DFT results

HSE06 predicts that the In_{Hf}-H_{i} complex in baddeleyite-type HfO2 (overall spin moment 1 μB when the defect charge is -1, 0 μB when it is -2, metastable arrangement when it is -1) (remark: one charge is never the lowest (negative U); the pair isn't bound at some charges; from an extrapolated curve; such barriers missed their lab check, and real ones can be far lower) has a classical barrier for electron capture at charge state -1 (configuration-coordinate diagram) of 0.04 eV. HISS predicts that the Al_{Si}-V_{C} complex in 4H-SiC (P63mc) (on the hexagonal site of Si and the quasi-cubic site of C, magnetic moment 0 μB at charge -1 and 1 μB at charge -2, metastable configuration at charge -1) (remark: the spin is unsure; a lower electronic state was found; such barriers missed their lab check, and real ones can be far lower) has a classical barrier for electron capture at charge state -1 (configuration-coordinate diagram) of 0.05 eV and an Eb (Marcus), electron capture, q = -1 of 0.05 eV.